Calculated properties

Q: What does r2SCAN meta-GGA give for a (10-10) slab of hexagonal ScNb2B6 (space group P6/mmm, No. 191) (9.3 Å slab)?
A: The mean density of states in a window of roughly ±0.2 eV centred on EF is 0.311 states/eV per atom.

Task: estimate the r2SCAN meta-GGA result for the (0001) surface of V3C2 (space group R-3c) (9.1 Å film).
Answer: E_surf 3.5 J/m2

Q: What does DFT-LDA give for a (001) slab of orthorhombic ScAg2Zn (space group Cmcm, No. 63) (4.6 Å slab)?
A: The mean density of states in a window of roughly ±0.2 eV centred on EF is 0.717 states/eV per atom.

Task: estimate the r2SCAN meta-GGA result for trigonal Ba8CaSe3Te6 (space group P31m, No. 157).
Answer: hole eff. mass (directional harmonic avg.) 0.483 m_e and formation energy referenced to the P-3m1 phases of Ca3SeTe2 and Ba3SeTe2 19.26 meV per atom

Task: estimate the r2SCAN meta-GGA result for a (100) slab of Ti3PdAl2 (~10 Å thick ({110} of the parent tetragonal lattice), outermost Al replaced by In) (remark: doubtful).
Answer: magnetization M 0.3 μB per atom

Q: What does HSE06 hybrid DFT give for a fluorine-on-hydrogen substitution in perovskite LiNiH3 (1/24 substitution)?
A: The mean density of states in a window of roughly ±0.4 eV centred on EF is 0.126 states/eV per atom.

Task: estimate the HSE06 hybrid DFT result for SrMg5O6 (space group C2/m).
Answer: ρ_calc 3.955 g/cc, average nearest-neighbour interatomic distance 2.065 Å, a-axis lattice constant 5.396 Å, length of lattice vector b 9.384 Å, cell parameter along the c axis 5.365 Å and conventional-cell β 109.4 deg

Q: What does SevenNet-l3i5 (machine-learned potential) give for hexagonal VCo3Ni3 (space group P63/m, No. 176)?
A: The lowest optical-branch frequency at the BZ center (negative for an imaginary mode) is 118.0 cm^-1.

Q: What does rMS-RPBEl give for a (100) slab of CaIrSn (ca. 11 Å thick, in the ordered crystal's own setting, outermost Ca sites occupied by La)?
A: The vacuum work function is 2.9 eV.

Q: What does HSE06 hybrid DFT give for I substituting for Cl in a sheet of TlOCl (1 in 8)?
A: The a-axis lattice constant is 3.708 Å, the length of lattice vector b is 4.183 Å, the thickness d from the bottommost to the topmost atom is 6.146 Å, the average bond length at the dopant site (2 nearest neighbors) is 2.882 Å and the change in the in-plane area per atom is 0.600 %.

Task: estimate the r²SCAN+rVV10+SOC result for the (110) surface of CaScAu4 (space group P4/mmm) (10.1 Å film) (remark: doubtful: it includes the strain energy of another functional's geometry).
Answer: E_surf 1.1 J/m2

Q: What does r2SCAN meta-GGA give for the (110) surface of NbRu2Fe (space group P4/mmm) (11.0 Å film)?
A: The mean density of states in a window of roughly ±0.2 eV centred on EF is 0.606 states/eV per atom, the spin polarization near EF is -1.58 % and the largest local magnetic moment (spin contribution) is 3.441 μ_B.

Task: estimate the N12 result for a (001) slab of orthorhombic Hf2TaNbGe2 (space group Immm, No. 71) (22.0 Å slab) (remark: doubtful: it includes the strain energy of another functional's geometry).
Answer: E_surf 2.1 J/m2

Q: What does DFT (PBEsol) give for a neutral chromium vacancy (4-fold site) in triclinic RbCrCl3 (space group P-1, No. 2) (vs. pure elements, 30 atoms/cell) (remark: not the ground state; doubtful: it relaxed to a cell whose proportions differ from the given one's by over 8%)?
A: The defect formation energy is -1.2 eV.

Q: What does r2SCAN meta-GGA give for hexagonal Pd6Cu2Ge (space group P-62m, No. 189)?
A: The a-axis lattice constant is 7.249 Å and the cell parameter along the c axis is 2.810 Å.

Task: estimate the r2SCAN meta-GGA result for a neutral rhodium vacancy in rhombohedral Nb7Rh (space group R-3m, No. 166) (32-site supercell).
Answer: mean density of states in a window of roughly ±0.4 eV centred on EF 0.946 states/eV per atom

Q: What does r²SCAN+SOC give for an antimony-on-silicon substitution (site 1 of 2) in trigonal NbTi2Si2C5 (space group P3m1, No. 156) (1/8 substitution)?
A: The substitution energy E_sub is 2.8 eV.

Q: What does r2SCAN meta-GGA give for a neutral bismuth vacancy in trigonal NaGeBiTe3 (space group P3m1, No. 156) (24-site supercell)?
A: The mean radial displacement of the defect's first coordination shell (positive outward) is 0.005 Å and the maximum host-atom displacement Δr_max is 0.454 Å.

Task: estimate the rVV10 result for a neutral hafnium vacancy in trigonal Hf2PtS6 (space group P-3m1, No. 164) (vs. pure elements, 36 atoms/cell) (remark: doubtful).
Answer: defect formation energy 8.4 eV

Experimentally, Mg2GeO4 (spinel, Fd-3m) has an optical gap of 5.1 eV (film, spectroscopic ellipsometry).
Q: What does HSE06 hybrid DFT give for cubic Mg2GeO4 (space group Fd-3m, No. 227)?
A: The calculated widest band gap in the vicinity of the Fermi level is 5.234 eV and the calculated HOMO-LUMO energy gap ΔEHL is 5.234 eV.

Q: What does DFT (PBEsol) give for the (11-20) surface of Ce2N2Se (space group P-3m1) (7.8 Å film)?
A: The electron affinity is 3.2 eV.

Task: estimate the HSE06 hybrid DFT result for a (100) slab of tetragonal Sc2ZrGa2 (space group P4/mbm, No. 127) (11.4 Å slab).
Answer: calculated band gap Eg 0.0 eV

Q: What does OFR2 give for a tin-on-indium substitution (site 3 of 3) in orthorhombic La3In5 (space group Cmcm, No. 63) (1/20 substitution)?
A: The mean density of states in a window of roughly ±0.4 eV centred on EF is 0.700 states/eV per atom.

Task: estimate the r²SCAN+SOC result for a phosphorus-on-carbon substitution in hexagonal LaCo3CuC (space group P6/mmm, No. 191) (1/6 substitution).
Answer: mean density of states in a window of roughly ±0.4 eV centred on EF 0.696 states/eV per atom